DFT results

At the r2SCAN meta-GGA level, Ta$_{6}$FeBi$_{2}$ (P-62m) (on the lattice of Ta6FeSb2) shows a density of states within about 0.2 eV of the Fermi level of 0.579 states/eV per atom. At the WC level, D03-ordered triiron aluminide (+2% biaxial strain in the (111) plane) shows a density of states within about 0.2 eV of the Fermi level of 0.912 states/eV per atom, a mean Fermi velocity of 2.532 10⁵ m/s, a spin polarisation near the Fermi level of -51.38 % and a largest spin moment on one atom of 2.361 μB. Experimentally, unstrained Fe3Al (DO3, Fm-3m) has an ordered moment of 2.18 μB (for Fe, 300 K, Fe_II site, spin moment, corrected to perfect atomic order).